Calculated properties

With r²SCAN, we obtain for BaGa(BO₃)F₂ in No. 176 a total (electronic + ionic) dielectric constant of 9.6.
Calculations on PrP3O9·3H2O in P-6 with r²SCAN yield a total (electronic + ionic) dielectric constant of 6.2.
Calculations on Cu2InGaS4 in I-4 with r²SCAN yield a total (electronic + ionic) dielectric constant of 10.5.
With PBEsol, we obtain for perovskite gadolinium scandium oxide a total (electronic + ionic) dielectric constant of 28.1. As measured, it has a static permittivity of 21 (orthorhombic perovskite, single crystal, 298 K).
With r2SCAN and r2SCAN+rVV10, we obtain for Cu₂MgGeTe₄ in No. 121 a total (electronic + ionic) dielectric constant of 13.9.
Calculations on La₂O₂(SeO₄) in No. 15 with r²SCAN yield a total (electronic + ionic) dielectric constant of 14.7.
Calculations on KGd(CO₃)F₂ in No. 70 with r2SCAN and HSE06 yield a total (electronic + ionic) dielectric constant of 8.1.
With r2SCAN+U and HSE06, we obtain for ZnVMoO₄ in No. 15 a total (electronic + ionic) dielectric constant of 11.7.